Compound	Case	Functional	Remark	Harmonic free energy of adsorption at 10 Pa (200 °C) [eV]	Harmonic free energy of adsorption at 10 Pa (300 °C) [eV]	Harmonic free energy of adsorption at 10 Pa (400 °C) [eV]
CH3OH adsorbed on Ru/Si-terminated CsCl-type RuSi(110)	-	rev-vdW-DF2	this method missed its lab check on binding energies	0.60	0.83	1.06
adsorbed AlHF2 on W(110)	-	rev-vdW-DF2	this method missed its lab check on binding energies	-1.22	-0.96	-0.71
Hdmpd adsorbed on Ru(10-11)	Hdmpd: 2,4-dimethyl-1,3-pentadiene	optB88-vdW//rev-vdW-DF2	the same calculation in rev-vdW-DF2 missed its lab check on binding energies	-1.23	-0.92	-0.61
CH2CCH2/δ-Ni2Si(100) (Ni-terminated, axes b < a < c)	-	optB88-vdW//rev-vdW-DF2	the same calculation in rev-vdW-DF2 missed its lab check on binding energies	-0.33	-0.07	0.19